crystal & system & functional & remark & result \\
\hline
amorphous SiO2 with 4.1 OH per nm² & reaction O-H* + MoCl5 → O-MoCl4* + HCl at a full inhibitor layer of tris(dimethylamino)(methyl)silane (bound by SiMe(NMe2)3 + H* → SiC5H15N2* + C2H7N; 1.4 per nm²), 1.45 nm² cell & HSE06-D3(BJ)//r2SCAN+rVV10 & not checked against measurements; one patch of a glass that a learned potential made; the slab has a lower form & ΔE$_{rxn}$ (separated reactants → separated products) -0.38 eV \\
a-InGaZnO$_4$ obtained at a quenching rate of 270 K ps⁻¹ & Ga atom (neighbours O at 1.81, 1.82, 1.84 and 1.93 Å; nearest metal Ga at 2.90 Å; 2.45 Å from the defect) at interstitial H (charge +1; as a hydroxyl; nearest metals Ga at 2.5 Å, Zn at 2.5 Å, Ga at 2.7 Å, Ga at 3.4 Å and In at 3.4 Å) & LAK ΔSCF on r2SCAN geometries & not checked against measurements; a learned potential made the glass; without the cell's charged background, about 0.2 eV higher per unit of positive charge & ΔE$_B$(Ga 2p) with respect to the pristine-film Ga average 0.56 eV \\
GaAs(110) (initially clean) + 2.2 HF(ads) per nm² & removal of one surface atom as AsF3(g), 1.35 nm² cell & RPBE//r2SCAN+rVV10 & not checked against measurements; an upper bound & energy required for removal at the least strongly held site found, any ligands being taken from the surface 3.34 eV \\
water-solvated [MoO$_2$(H$_2$PO$_4$)(OH)(H$_2$O)$_2$] complex & distorted octahedral, singlet, ligand bound by 1 phosphoryl O, protonated at phosphoryl O ×2; ligand, in any protonation state: phosphate & B3LYP-D4/C-PCM with no outer waters & - & bond length from Mo to the ligand's phosphoryl O 2.023 Å; molybdenum–oxo bond distance 1.699 Å; Mo–O$_{OH}$ distance 1.902 Å; minimum Mo–O(H2O) bond distance 2.346 Å; longest Mo–OH2 bond length 2.358 Å \\